First-principles data

At the PBE level, Ta2Nb4AsP5 [#8] (+1% uniaxial strain parallel to [001]) shows a d_max from P to its first coordination shell of 2.575 angstrom and a mean strain normal to the load axis of -0.347 %.
At the PBEsol level, Al2GaP3 [#9] ((001)-plane biaxial strain: +3%) shows a d_max from P to its first coordination shell of 2.415 angstrom and a perpendicular strain ε⊥ along the (001) normal of -1.507 %.